Calculated properties

formula; space group; system; experiment; method; remark; result
BaBC7; P-6m2; -; -; PBEsol; -; E_f -0.2 eV/atom
Zn2GaSbN4; Pc; -; -; r2SCAN; -; "mean time between polar phonon emissions by a hot electron 17.9 fs; hot-electron cooling rate via polar phonon emission 4.234 eV/ps; hot-electron mass 0.153 m_0; polar LO-phonon emission time τem of hot holes 6.5 fs; hot-hole −dE/dt from polar LO-phonon emission 11.582 eV/ps; hot-hole effective mass mh* 1.555 m_0"
hafnium titanate; Pca21; temperature: 300, mass of: Ti, mass: 207.0; -; Boltzmann equation in r2SCAN, with Ti's mass set to 207; -; "average lattice thermal conductivity at 300 K (BTE, r2SCAN) with the atomic mass of one element changed 2.98 W/m-K; lattice thermal conductivity along the most conductive direction at 300 K (BTE, r2SCAN, atomic mass of one element changed) 3.45 W/m-K; κ_lat along the lowest-conductivity axis (T = 300 K, BTE, r²SCAN, mass of one atomic species changed) 2.14 W/m-K; κ_lat anisotropy ratio (max/min) at 300 K from the r2SCAN phonon BTE with mass substitution on a single element 1.61; r2SCAN BTE isotope-pure κph at T = 300 K, averaged over directions, with one element assigned a different mass 3.02 W/m-K; average phonon linewidth-to-frequency ratio at 300 K from the r2SCAN Boltzmann transport equation with the mass of one element modified 2.6 %"
potassium strontium fluorocarbonate; P-6m2; -; -; r2SCAN; -; "optical permittivity ε_opt 2.25; lowest optical phonon frequency at Γ 66 cm-1; maximum zone-center phonon frequency with LO-TO splitting 1519 cm-1; mean wavenumber of the polar vibrational modes 78 cm-1"
Pb2YOF5; Imm2; -; -; at 0 K, PBEsol; -; "largest linear electro-optic coefficient at constant strain 4.89 pm/V; maximum clamped electro-optic figure of merit n³r 30.5 pm/V; highest ratio of constant-strain n³r to relative permittivity along the field 1.58 pm/V"
Pb3Ca; Pm-3m; -; -; PBEsol with the coupling to phonons; -; Sommerfeld constant γ 4.25 mJ/(mol K²)
OsVTa; P3m1; -; -; r2SCAN; -; magnetic moment 0.0 Bohr magnetons per atom
Sr2H2Te; P-3m1; -; -; r2SCAN; -; magnetic moment 0.0 Bohr magnetons per atom
KY(CO3)F2; R3m; -; -; r2SCAN, static, by perturbation theory; -; "powder average of the second-order non-linear coefficient d at zero frequency 1.82 pm/V; maximum static SHG coefficient for parallel polarizations 2.64 pm/V"
Zn3YN3; P63/mmc; temperature: 300; -; Boltzmann equation in r2SCAN; -; "r2SCAN direction-averaged lattice thermal conductivity κL at 300 K 6.5 W/m-K; lowest principal lattice thermal conductivity at 300 K from the phonon Boltzmann equation with r2SCAN force constants 5.04 W/m-K; ratio of maximum to minimum directional lattice thermal conductivity at 300 K from the Boltzmann transport equation with the r2SCAN functional 1.42; mean fractional phonon linewidth at T = 300 K from r²SCAN Boltzmann transport calculations 2.6 %; proportion of κL due to wave-like phonon tunnelling at 300 K (Boltzmann equation, r2SCAN) 5 %"
TaSeS; Cm; -; -; r2SCAN; -; "mass per unit volume 7.33 g/cc; formation energy with respect to competing phases 0 meV atom⁻¹; atomization energy per atom 5.55 eV/atom; DOS at EF 0.55 per eV per atom"
B2 TcV; -; -; -; phonons alone in r2SCAN, at 300 K; -; electron MFP at 300 K from r²SCAN 24.7 nm
PbRa3O; Pm-3m; -; -; r2SCAN with spin-orbit coupling; -; Eg (r2SCAN+SOC) 0.00 eV
VZnSrN3; Cc; -; -; an optimally tuned hybrid with spin-orbit coupling; -; calculated bandgap 2.8 eV
NaLu2AgO4; P-3m1; -; -; r2SCAN; -; E_f -2.8 eV/atom
YCa3Te4; Pm-3m; -; -; LDA; -; calculated bandgap 0.0 eV
antimony telluride iodide; Pnma; -; -; r2SCAN+rVV10 with independent particles and HSE06's gap, where absorption reaches 1 per μm; by direct transitions alone, 0.26 eV above the indirect gap; optical absorption edge taken at α = 1 μm⁻¹ 1.74 eV
TlAu2Ba2; P4/mbm; -; -; r2SCAN; -; cell volume per atom 32 Å³ per atom
BaRhSi; P4/nmm; -; -; r2SCAN; -; "mass per unit volume 5.19 g/cc; atomization energy per atom 4.90 eV/atom"
alpha-lanthanum disulphide; P21/c; -; -; r2SCAN; -; "maximum eigenvalue of the hole effective-mass tensor 6.63 m_0; splitting between the top two valence bands at the VBM 0.00 eV; minimum interband spacing to the next-higher band over near-edge electron states 1.16 eV; smallest energy separation to the next band among states near the valence band maximum 0.00 eV; p-type Fermi surface complexity factor Nv*K* 6.6"
thorium nitride chloride; P4/nmm; -; -; HSE06; -; magnetic moment 0.0 Bohr magnetons per atom
KSb; P21/c; -; band gap = 0.9 eV; r2SCAN+rVV10; -; calculated lowest direct bandgap 0.96 eV
SnCdBi2O6; Pc; -; -; r2SCAN with spin-orbit coupling; -; "VBM spin splitting (r2SCAN) 4 meV; Rashba spin-orbit coupling strength at the top of the valence band in r2SCAN 0.05 eV Å; spin splitting at the bottom of the conduction band with the r2SCAN meta-GGA 245 meV; valley splitting energy at the top of the valence band with the r2SCAN meta-GGA 0.000 meV"
potassium hexafluoroiodate(V); R-3; -; -; r2SCAN+rVV10; -; E_f -2.1 eV/atom
OsSr2H6; Fm-3m; -; -; r2SCAN; -; cell volume per atom 12 Å³ per atom
Ca3SiBr3; Pm-3m; -; -; PBEsol; -; cell volume per atom 29 Å³ per atom
TaNaO2; P63/mmc; -; -; HSE06; -; E_f -2.3 eV/atom
NaCs2BAs2; C2/m; -; -; r2SCAN+rVV10; -; cell volume per atom 33 Å³ per atom
calcium metatantalate; P-3; -; -; r2SCAN; -; "optical permittivity ε_opt 3.94; lowest optical phonon frequency at Γ 41 cm-1; maximum zone-center phonon frequency with LO-TO splitting 772 cm-1; frequency of the softest polar mode 186 cm-1; birefringence Δn at zero frequency 1.98"
lanthanum cobalt manganese oxide; C2/m; -; -; r2SCAN; -; "electron effective mass for density of states calculations 0.81 m_0; effective electron mass mn* in the direction of lowest mass 1.04 m_0; largest principal value of the conduction-band effective mass tensor 1.92 m_0; energy separation to the next conduction band at the CBM 0.91 eV; m*_DOS,h 5.14 m_0; hole effective mass in the lightest direction 3.74 m_0"
InCuTi4C2; P-6m2; -; -; PBEsol; -; E_f -0.6 eV/atom
InMg3Ba; I4mm; -; -; r2SCAN; -; magnetic moment 0.0 Bohr magnetons per atom